Simulation summary

Al4AsP3 [P-43m] | PBE0 | calculated energy band gap 2.74 eV
MgTiTa2O8 [P2] | HSE06 | calculated widest gap in the density of states around EF 4.444 eV | calculated energy of the lowest unoccupied state relative to the highest occupied state 4.444 eV
SrHg, (110) film, about 8 Å thick, with Lu for the outermost Sr | PBE+D3(BJ) (remark: doubtful) | electronic density of states near the Fermi level (within about 0.2 eV) 0.934 states/eV per atom
tiemannite (HgSe), point defect Bi_Se, 1 in 16 | r²SCAN | lattice parameter along the a axis 6.216 Å | mean dopant–neighbour distance over the 4 closest atoms 2.792 Å | ΔV_atom/V_atom 1.568 %
InN [F-43m], neutral In vacancy, 32-atom cell, N-rich | r²SCAN (remark: doubtful) | E_f 6.16 eV
(110)-oriented zinc-blende AlAs surface, 6.1 Å film | r²SCAN | EA 4.98 eV [lab value: AlAs (zincblende, F-43m): electron affinity = 3.5 eV (298 K)]
AgAuCu₂In₈ [P422, no. 89] | SevenNet-0 (machine-learned potential) | volume per atom 21.9 Å^3/atom
TiNbSi₄ [Pmma, no. 51], point defect Ga_Si (site 1 of 4), 12.5% Ga | LAK (remark: doubtful: the average over energy may be far from the value at the Fermi level itself, and can even change the other way) | electronic density of states near the Fermi level (within about 0.4 eV) 0.279 states/eV per atom
Na₃SbO₄ [P2/c, no. 13], point defect N_O (5-fold site), 12.5% N | r²SCAN | lattice parameter along the a axis 5.812 Å | b 6.622 Å | c-axis lattice parameter 5.448 Å | average distance from the dopant site to its nearest neighbor 2.022 Å | ΔV_atom/V_atom 2.260 %
AlGa₃Te₂Se₂, freestanding sheet | r²SCAN (remark: doubtful) | EA 3.46 eV
Pt2Mo-type VNi2 [Immm], (001) surface, 15.0 Å film | WC | specific surface energy 3.40 J/m²
CuNiZn₂S₈ [P1̄, no. 2] | r²SCAN | mass per unit volume 4.285 g/cm³ | mean distance to the closest neighbouring atom 2.175 Å | lattice parameter along the a axis 5.759 Å | b 5.840 Å | c-axis lattice parameter 5.870 Å | average distance from Ni to its 6 nearest neighbors 2.366 Å
GaN [P6₃mc, no. 186], point defect Liᵢ (q = 0), under +4.5% of biaxial strain in the (0001) plane, 36-atom cell, N-rich | PET-OMat-S (machine-learned potential) | E_f 0.51 eV
W2MoSi6 [C222], (001) surface, 19.9 Å film | PBE | mean distance to the closest neighbouring atom 2.528 Å | slab thickness between the outermost nuclei 17.81 Å | shortest interatomic distance d_min 2.441 Å
Li2PdGa [F-43m] | PBEsol | ΔEf -0.54 eV atom⁻¹
ScTaO₄ [C2/c, no. 15] | PBE | average distance from Ta to its 4 nearest neighbors 1.924 Å
chalcopyrite CuInS₂ | r²SCAN | lattice parameter along the a axis 5.520 Å | c-axis lattice parameter 11.13 Å | mass per unit volume 4.748 g/cm³ | mean distance to the closest neighbouring atom 2.356 Å | shortest interatomic distance d_min 2.311 Å [lab value: a = 5.528, c = 11.08 Å (chalcopyrite, 298 K), density = 4.75 g/cm³ (chalcopyrite)]
α-cristobalite SiO2 [P41212], (001) surface, 7.1 Å film | HSE06 | ionisation energy 9.34 eV [lab value: SiO2 (amorphous): ionisation energy = 9.4 eV]
(010)-oriented RhIrO₄ surface [Cmmm, no. 65], 6.4 Å film | PBEsol | workfunction 6.21 eV
rhombohedral Sb₂Se₃ [R3̄m, no. 166], point defect V_Se (q = 0) (6-fold site), 35-atom cell, Se-rich | vdW-DF-cx (remark: doubtful: it includes the strain energy of another functional's geometry) | E_f 1.78 eV
Sn₃S₂Se₄ [C2/m, no. 12] | PBE+D3(BJ) | ΔEf -0.42 eV atom⁻¹
CdMgCl4 [C2/m], sheet, 5 layers | PBE+D3(BJ) | EA 3.88 eV
(110)-oriented B2 IrAl surface [Pm3̄m, no. 221], 8.5 Å film | r²SCAN (remark: doubtful: it includes the strain energy of another functional's geometry) | specific surface energy 2.12 J/m²
In₂Ga₂As₃P [Fmm2, no. 42] | PET-OMAD-S (machine-learned potential) | energy of mixing ΔE_mix (reference states: InGaP₂ and InGaAs₂, both in space group P4̄m2) 1.671 meV atom⁻¹